DFT results

r2SCAN gives trigonal In$_{2}$NTi$_{6}$ in #164 (at 1.5 GPa) an electronic density of states near the Fermi level (within about 0.2 eV) of 1.066 states/eV per atom.
PBEsol+SOC gives LaCo2GeSb in P4/nmm (on the lattice of LaAg2GeSb) an electronic density of states near the Fermi level (within about 0.2 eV) of 1.335 states/eV per atom, a largest on-site spin moment of 1.646 μB and a max. abs. orbital moment on a single atom of 0.161 μB.
MS-PBEl predicts that Pt2Sn3 in P21/m has an electronic density of states near the Fermi level (within about 0.2 eV) of 0.344 states/eV per atom.
GAM gives orthorhombic Co$_{5}$Ge$_{3}$ in #65 (+2.4% biaxial strain in the (010) plane, other dimensions held) an electronic density of states near the Fermi level (within about 0.2 eV) of 1.019 states/eV per atom, a spin polarization near the Fermi level of -44.69 % and a largest on-site spin moment of 1.284 μB.
MS0 predicts that rhombohedral C$_{3}$CrHfTa$_{2}$ in #160 has an electronic density of states near the Fermi level (within about 0.2 eV) of 0.328 states/eV per atom, a spin polarization near the Fermi level of -63.59 % and a largest on-site spin moment of 1.979 μB.
PBEsol predicts that tetragonal AlFe$_{7}$ in #139 has an electronic density of states near the Fermi level (within about 0.2 eV) of 1.093 states/eV per atom, a spin polarization near the Fermi level of 12.51 %, a largest on-site spin moment of 2.226 μB, a magnetocrystalline anisotropy energy E$_{MCA}$ (positive favors an easy axis) of -0.021 meV/atom, a volumetric magnetocrystalline anisotropy K$_{mc}$ (positive for easy axis, negative for easy plane) of -0.304 MJ/m³ and a m$_{L}$ (most magnetic element) of 0.049 μB.
PBEsol predicts that Pt2Si3 in P63/mmc (at 12 GPa) has an electronic density of states near the Fermi level (within about 0.2 eV) of 0.256 states/eV per atom.
LDA gives orthorhombic CoIrRhV in #47 (at 4 GPa) an electronic density of states near the Fermi level (within about 0.2 eV) of 0.599 states/eV per atom and a Fermi velocity averaged over the Fermi surface of 4.277 10⁵ m/s.
r2SCAN predicts that trigonal Pd$_{3}$Pt$_{2}$Si$_{4}$ in #156 (at 5 GPa) has an electronic density of states near the Fermi level (within about 0.2 eV) of 0.350 states/eV per atom.
mTASK predicts that orthorhombic GeNb$_{2}$Si$_{2}$Ti$_{3}$Zr in #38 has an electronic density of states near the Fermi level (within about 0.2 eV) of 0.300 states/eV per atom.
HSE06 gives orthorhombic AgNi$_{2}$Sn in #40 (at 2 GPa) an electronic density of states near the Fermi level (within about 0.2 eV) of 0.400 states/eV per atom.
LDA predicts that MnFe2PtPd2 in C2/m (on the lattice of MnFe2PtNi2) has an electronic density of states near the Fermi level (within about 0.2 eV) of 1.234 states/eV per atom, a spin polarization near the Fermi level of 31.99 % and a largest on-site spin moment of 2.604 μB.
PBEsol+SOC gives CoAl6 in R-3m an electronic density of states near the Fermi level (within about 0.2 eV) of 0.454 states/eV per atom, a largest on-site spin moment of 0.518 μB and a max. abs. orbital moment on a single atom of 0.017 μB.
r2SCAN-L gives orthorhombic Ba$_{3}$Ge$_{2}$Si$_{2}$ in #71 (at 3 GPa) an electronic density of states near the Fermi level (within about 0.2 eV) of 0.515 states/eV per atom.
PBEsol gives rhombohedral Hf$_{2}$InN in #166 (+2% uniaxial strain along [11-20], other dimensions held) an electronic density of states near the Fermi level (within about 0.2 eV) of 0.407 states/eV per atom, a strain energy of 5.626 meV/atom and a uniaxial tensile stress (negative in compression) of 5.239 GPa.
r2SCAN gives MgPdAu6 in I4/mmm an electronic density of states near the Fermi level (within about 0.2 eV) of 0.290 states/eV per atom.
SCAN gives cubic InTe in #221 an electronic density of states near the Fermi level (within about 0.2 eV) of 0.615 states/eV per atom and a Fermi velocity averaged over the Fermi surface of 7.581 10⁵ m/s.
LDA gives hexagonal Cd$_{3}$Ru$_{2}$Y in #191 (at 15 GPa) an electronic density of states near the Fermi level (within about 0.2 eV) of 0.887 states/eV per atom.
PBEsol gives LaZn4Ga2 in Cmmm (at 10 GPa) an electronic density of states near the Fermi level (within about 0.2 eV) of 0.276 states/eV per atom.
r2SCAN predicts that tetragonal P$_{2}$Ti$_{2}$W in #127 has an electronic density of states near the Fermi level (within about 0.2 eV) of 0.498 states/eV per atom, a G$_{Hill}$ of 110.8 GPa, an E$_{VRH}$ of 277.7 GPa, an elastic modulus C$_{11}$ of 335.4 GPa, an elastic modulus C$_{12}$ of 99.86 GPa and an elastic modulus C$_{13}$ of 131.8 GPa.
LDA (VWN) predicts that BaPbTaNbO6 in F-43m has an electronic density of states near the Fermi level (within about 0.2 eV) of 0.324 states/eV per atom.
HSE06 gives hcp Cu an electronic density of states near the Fermi level (within about 0.2 eV) of 0.237 states/eV per atom and a Fermi velocity averaged over the Fermi surface of 13.52 10⁵ m/s.
PBEsol gives monoclinic Co$_{5}$Cu in #10 (-3% biaxial strain in the (010) plane) an electronic density of states near the Fermi level (within about 0.2 eV) of 1.019 states/eV per atom, a spin polarization near the Fermi level of -66.99 %, a largest on-site spin moment of 1.556 μB and a mean in-plane normal stress in the tension-positive convention of -13.84 GPa.
OFR2 predicts that tetragonal NbPt$_{3}$Ta in #99 has an electronic density of states near the Fermi level (within about 0.2 eV) of 0.542 states/eV per atom.
LDA predicts that orthorhombic Hf$_{2}$Ir$_{3}$Ni$_{3}$ in #47 (+1.5% biaxial strain in the (010) plane, other dimensions held) has an electronic density of states near the Fermi level (within about 0.2 eV) of 0.915 states/eV per atom.
SOGGA gives orthorhombic Ag$_{5}$Si in #38 (+3% uniaxial strain along [100], other dimensions held) an electronic density of states near the Fermi level (within about 0.2 eV) of 0.313 states/eV per atom.
PBEsol predicts that trigonal AgAu$_{2}$In$_{2}$Pd in #156 has an electronic density of states near the Fermi level (within about 0.2 eV) of 0.267 states/eV per atom.
HSE06 gives hexagonal InSc$_{2}$Te in #194 an electronic density of states near the Fermi level (within about 0.2 eV) of 0.448 states/eV per atom.
r2SCAN predicts that rhombohedral Nb$_{3}$Pb$_{2}$Ti$_{3}$ in #155 (on the lattice of Ti3Nb3Pt2) has an electronic density of states near the Fermi level (within about 0.2 eV) of 1.295 states/eV per atom.
HISS predicts that VMnAl2 in P4/mmm has an electronic density of states near the Fermi level (within about 0.2 eV) of 0.319 states/eV per atom, a spin polarization near the Fermi level of -75.27 % and a largest on-site spin moment of 3.465 μB.
HSE06 predicts that tetragonal Bi$_{2}$CuU in #129 (remark: not the ground state) has an electronic density of states near the Fermi level (within about 0.2 eV) of 0.557 states/eV per atom, a spin polarization near the Fermi level of 58.18 % and a largest on-site spin moment of 2.316 μB.
HSEsol gives Hf5Os4Co in P4/mmm (+3% biaxial strain in the (001) plane) (remark: doubtful) an electronic density of states near the Fermi level (within about 0.2 eV) of 0.207 states/eV per atom.